Computed values

| Formula | Symmetry | Case | Method | Remark | Result | measured |
|---|---|---|---|---|---|---|
| BaSrCuGaO₃Se | P4/nmm | (001) surface | HSE06, as a correction to r2SCAN+rVV10 | - | HSE06-calculated ionization energy (IE) 2.28 eV; electron affinity χ of the lowest-energy surface calculated with HSE06 0.87 eV | - |
| calcium ferrite-type Al$_2$CaO$_4$ | Pnma, No. 62 | (0 0 1) facet | HSE06, as a correction to r2SCAN+rVV10 | about 2.4 eV less on a face of like energy | HSE06-calculated ionization energy (IE) 7.62 eV; electron affinity (EA) from the HSE06 hybrid functional 0.85 eV | - |
| BaIn$_2$S$_4$Se$_2$Si | Fdd2, No. 43 | (1 1 0) facet | HSE06, as a correction to r2SCAN+rVV10 | a learned potential puts a cut that couldn't be used 0.06 J/m² lower | HSE06-calculated ionization energy (IE) 6.87 eV; electron affinity (EA) from the HSE06 hybrid functional 3.40 eV | - |
| MnNbO$_5$ | P4/n, No. 85 | (0 0 1) facet | HSE06, as a correction to r2SCAN+rVV10 | - | HSE06-calculated ionization energy (IE) 9.54 eV; electron affinity χ of the lowest-energy surface calculated with HSE06 6.82 eV | - |
| RbLiBa2Th4CO3F12 | Cmmm | (001) surface | HSE06, as a correction to r2SCAN+rVV10 | - | HSE06-calculated ionization energy (IE) 1.40 eV; electron affinity (EA) from the HSE06 hybrid functional -2.68 eV | - |
| α-PbO2-type GeO$_2$ | - | (0 2 1) facet | HSE06, as a correction to r2SCAN+rVV10 | about 0.6 eV less on a face of like energy | HSE06-calculated ionization energy (IE) 9.66 eV; electron affinity χ of the lowest-energy surface calculated with HSE06 5.58 eV | - |
| AlLa$_3$S$_6$SeZn | P6$_3$, No. 173 | (10$\bar{1}$0) facet | HSE06, as a correction to r2SCAN+rVV10 | - | HSE06-calculated ionization energy (IE) 5.82 eV; electron affinity (EA) from the HSE06 hybrid functional 2.75 eV | - |
| BiF$_6$Li | R$\bar{3}$, No. 148 | (0001) facet | HSE06, as a correction to r2SCAN+rVV10 | - | HSE06-calculated ionization energy (IE) 12.23 eV; electron affinity χ of the lowest-energy surface calculated with HSE06 7.36 eV | - |
| Ba$_2$LiMg$_4$O$_{24}$P$_4$TlW$_2$ | C2, No. 5 | (0 0 1) facet, against: water | HSE06, as a correction to r2SCAN+rVV10 | - | HSE06-calculated ionization energy (IE) 10.55 eV; electron affinity (EA) from the HSE06 hybrid functional 6.51 eV | - |
| F$_5$O$_4$RbW$_2$ | C2/m, No. 12 | (1 1 0) facet | HSE06, as a correction to r2SCAN+rVV10 | - | HSE06-calculated ionization energy (IE) 8.00 eV; electron affinity χ of the lowest-energy surface calculated with HSE06 3.58 eV | - |
| Ba$_4$CaCd$_3$Mo$_4$O$_{24}$Sr$_4$ | P$\bar{1}$, No. 2 | (1 1 3) facet, against: GaAs | HSE06, as a correction to r2SCAN | about 1.7 eV less on a face of like energy | HSE06-calculated ionization energy (IE) 6.82 eV; electron affinity (EA) from the HSE06 hybrid functional 3.09 eV | - |
| HfO$_4$Pb | Cmmm, No. 65 | (0 1 0) facet | HSE06, as a correction to r2SCAN+rVV10 | - | HSE06-calculated ionization energy (IE) 8.58 eV; electron affinity χ of the lowest-energy surface calculated with HSE06 6.04 eV | - |
| Cs$_4$Ni$_2$STe$_5$ | P1, No. 1 | ($\bar{1}$ 1 1) facet | HSE06, as a correction to r2SCAN+rVV10 | a learned potential puts a cut that couldn't be used 0.10 J/m² lower | HSE06-calculated ionization energy (IE) 4.10 eV; electron affinity χ of the lowest-energy surface calculated with HSE06 2.54 eV | - |
| Tl2Nb4O11 | P21/m | (100) surface, against: water | HSE06, as a correction to r2SCAN | - | HSE06-calculated ionization energy (IE) 6.22 eV; electron affinity (EA) from the HSE06 hybrid functional 2.88 eV | - |
| stibioclaudetite (AsO$_3$Sb) | - | (0 1 0) facet | HSE06, as a correction to r2SCAN+rVV10 | - | HSE06-calculated ionization energy (IE) 6.22 eV; electron affinity χ of the lowest-energy surface calculated with HSE06 1.76 eV | - |
| Li2HgBr4 | Fd-3m | (100) surface | HSE06, as a correction to r2SCAN+rVV10 | - | HSE06-calculated ionization energy (IE) 7.96 eV; electron affinity (EA) from the HSE06 hybrid functional 5.09 eV | - |
| LaB3O6 | C2/c | (001) surface, against: Si | HSE06, as a correction to r2SCAN | - | HSE06-calculated ionization energy (IE) 7.74 eV; electron affinity (EA) from the HSE06 hybrid functional 0.34 eV | - |
| sulvanite-type Cu$_3$Te$_4$V | - | (1 0 0) facet, against: TiO2 | HSE06, as a correction to r2SCAN+rVV10 | - | HSE06-calculated ionization energy (IE) 4.61 eV; electron affinity (EA) from the HSE06 hybrid functional 3.51 eV | - |
| ThIBr3 | C2/m | (001) surface | HSE06, as a correction to r2SCAN+rVV10 | the crystal distorts in a learned potential | HSE06-calculated ionization energy (IE) 7.29 eV; electron affinity (EA) from the HSE06 hybrid functional 3.67 eV | - |
| As$_2$Cs$_2$GaNa | Ibam, No. 72 | (0 1 0) facet | HSE06, as a correction to r2SCAN+rVV10 | - | HSE06-calculated ionization energy (IE) 1.85 eV; electron affinity χ of the lowest-energy surface calculated with HSE06 -0.10 eV | - |
| C$_{12}$GeSi$_{11}$ | Pm, No. 6 | (0 1 0) facet, against: water | HSE06, as a correction to r2SCAN+rVV10 | - | HSE06-calculated ionization energy (IE) 6.22 eV; electron affinity (EA) from the HSE06 hybrid functional 3.17 eV | - |
| Ca2ScTaO6 | R3 | (10-10) surface, against: GaAs | HSE06, as a correction to r2SCAN | a learned potential puts a cut that couldn't be used 0.14 J/m² lower | HSE06-calculated ionization energy (IE) 7.02 eV; electron affinity (EA) from the HSE06 hybrid functional 1.28 eV | - |
| Cd$_4$ClHS$_4$ | P2$_1$/m, No. 11 | (0 0 1) facet | HSE06, as a correction to r2SCAN+rVV10 | - | HSE06-calculated ionization energy (IE) 6.58 eV; electron affinity χ of the lowest-energy surface calculated with HSE06 3.94 eV | - |
| BaLa$_6$O$_{20}$P$_4$ | P$\bar{1}$, No. 2 | ($\bar{2}$ 1 1) facet, against: InP | HSE06, as a correction to r2SCAN | - | HSE06-calculated ionization energy (IE) 7.43 eV; electron affinity (EA) from the HSE06 hybrid functional 0.77 eV | - |
| CsMg$_2$SbTe | P$\bar{3}$m1, No. 164 | (01$\bar{1}$2) facet | HSE06, as a correction to r2SCAN+rVV10 | - | HSE06-calculated ionization energy (IE) 3.52 eV; electron affinity χ of the lowest-energy surface calculated with HSE06 1.96 eV | - |
| BMg$_2$O$_5$Sc | Pbam, No. 55 | (2 0 1) facet | HSE06, as a correction to r2SCAN | - | HSE06-calculated ionization energy (IE) 7.07 eV; electron affinity (EA) from the HSE06 hybrid functional 0.47 eV | - |
| Hg(HF)2(OH)F | P21/m | (100) surface | HSE06, as a correction to r2SCAN+rVV10 | - | HSE06-calculated ionization energy (IE) 9.62 eV; electron affinity χ of the lowest-energy surface calculated with HSE06 5.05 eV | - |
| LaHfTaO6 | P312 | (0001) surface, against: SiC | HSE06, as a correction to r2SCAN | about 2.2 eV more on a face of like energy | HSE06-calculated ionization energy (IE) 5.90 eV; electron affinity (EA) from the HSE06 hybrid functional -0.07 eV | - |
| Cr$_2$Li$_2$O$_7$ | P$\bar{1}$, No. 2 | (1 0 $\bar{1}$) facet | HSE06, as a correction to r2SCAN+rVV10 | about 0.7 eV less on a face of like energy; a learned potential puts a cut that couldn't be used 0.12 J/m² lower | HSE06-calculated ionization energy (IE) 9.39 eV; electron affinity χ of the lowest-energy surface calculated with HSE06 5.56 eV | - |
| half-Heusler PtSbSc | - | (1 1 0) facet | HSE06, as a correction to r2SCAN | - | HSE06-calculated ionization energy (IE) 4.06 eV; electron affinity (EA) from the HSE06 hybrid functional 3.12 eV | - |
| F$_{18}$Nb$_3$Ni | P$\bar{3}$c1, No. 165 | (10$\bar{1}$0) facet | HSE06, as a correction to r2SCAN+rVV10 | the crystal distorts in a learned potential | HSE06-calculated ionization energy (IE) 11.42 eV; electron affinity χ of the lowest-energy surface calculated with HSE06 8.05 eV | - |
| wurtzite CdS | P63mc | (10-10) surface, atoms: as cut | HSE06, as a correction to r2SCAN+rVV10 | - | HSE06-calculated ionization energy (IE) 5.78 eV; electron affinity (EA) from the HSE06 hybrid functional 3.55 eV | CdS (P63mc): ionisation energy = 7.21 eV, electron affinity = 4.5 eV (approximate value) |